DFT results

We ran r²SCAN on an extra Sc atom in hydrogenated amorphous silicon nitride (SiN:H) with 20% H (charge +1, mean over cells' lowest sites) (remark: this method missed its lab check; the glass is a bond-switching model; the guest binds to a flaw of the glass in some cells) and found that its d_min(Sc–X), X = any neighbouring atom is 2.03 angstrom.
We ran GGA-PBEsol on substitutional Sc on the Nb site at the 1/2⟨111⟩ edge dislocation in niobium (space group Im-3m) (b = 1/2⟨111⟩, line direction ⟨112⟩, slip plane (110), defect spacing of 8.0 Å along the line) and found that its shortest interatomic distance to Sc at the core is 2.88 angstrom, its Löwdin Q(Sc), core site is 0.37 e, its separation between the most favourable binding site and the centre of the dislocation core is 1.8 angstrom and its Voronoi excess volume of its most favourable core site before segregation is 12.2 %.